{"formula": "tetragonal Al4Pd3Ru", "sg": "P4/mmm, No. 123", "xc": "r²SCAN", "bare Drude plasma energy [eV]": 5.82, "lowest principal unscreened plasma frequency [eV]": 4.79, "lowest bulk plasmon energy [eV]": 18.88, "quasi-static Q_LSPR (−ε1/ε2) at 633 nm": 0.63, "opaque-surface solar absorptance α_sol [%]": 37, "visible light transmittance of a 10 nm film [%]": 41}
{"formula": "trigonal F9Hg2K3Zn", "sg": "P-3m1, No. 164", "xc": "r2SCAN shifted to the HSE06 gap", "direct absorption onset at α = 1 μm⁻¹ [eV]": 5.12, "theoretical E_onset − Eg [eV]": 1.99, "direct absorption onset at α = 10 μm⁻¹ [eV]": 5.71, "absorption coefficient at 589 nm from direct transitions [per μm]": 0.00, "maximum theoretical PV efficiency for a 0.5-micrometer-thick absorber (direct absorption only) [%]": 0.2}
{"formula": "orthorhombic Ca3Ir4Si4", "sg": "Immm, No. 71", "xc": "r²SCAN", "free-carrier plasma frequency [eV]": 3.59, "root-mean-square Fermi velocity [×10⁵ m/s]": 4.92, "ρλ [×10⁻¹⁶ Ω m²]": 20.5, "plasma frequency along the direction where it is lowest [eV]": 2.32, "ωp,max [eV]": 4.97, "ρ0λ along the best axis [×10⁻¹⁶ Ω m²]": 12.4}
{"formula": "orthorhombic BaFeO4Sr", "sg": "Cmcm, No. 63", "xc": "r2SCAN+U", "volume [Å³/atom]": 14.2}